DFT results

r2SCAN on r2SCAN+rVV10 geometries gives the adsorbed product of the step ZrCp(NMe2)3 → Zr(C5H5)(NMe2)2* + NMe2* on bare, unpassivated (100) TiN (adsorption density 0.86 nm⁻²) (remark: the program warned about the relaxation's electronic state; the product may have lower forms) an adsorbate-modified work function of 2.49 eV.